We ran DFT-PBEsol on the barium magnesium bismuth hydride BaMgBiH (space group P3m1, #156) and found that its lowest optical-branch frequency at the BZ center (negative for an imaginary mode) is 76.23 1/cm.

When TaPt2Ni intermetallic (space group Pmmn, #59) is calculated with DFT-PBEsol, the lowest optical-branch frequency at the BZ center (negative for an imaginary mode) is 92.41 1/cm.

When ordered BeSe0.5Te0.5 (space group I-42d, #122) is calculated with DFT-PBEsol, the lowest optical-branch frequency at the BZ center (negative for an imaginary mode) is 109.8 1/cm.

When LaPtGe3 (space group I4mm) is calculated with SevenNet-l3i5 (machine-learned potential), the lowest optical-branch frequency at the BZ center (negative for an imaginary mode) is 60.00 1/cm.

We ran PET-MAD-S 1.6 (machine-learned potential) on the lanthanum ruthenium palladium silicide LaRuPdSi2 (space group I-4m2, #119) and found that its lowest optical-branch frequency at the BZ center (negative for an imaginary mode) is 106.3 1/cm.

We ran PET-OMAD-S (machine-learned potential) on the hafnium niobium carbide Hf2NbC3 (space group I4/mmm, #139) and found that its lowest optical-branch frequency at the BZ center (negative for an imaginary mode) is 125.1 1/cm.

When MnPt2Al4 intermetallic (space group R-3m, #166) is calculated with MACE-MPA-0 (machine-learned potential), the lowest optical-branch frequency at the BZ center (negative for an imaginary mode) is 73.84 1/cm.

We ran DFT-PBEsol on LaY4 intermetallic (space group R-3m, #166) and found that its lowest optical-branch frequency at the BZ center (negative for an imaginary mode) is 37.63 1/cm.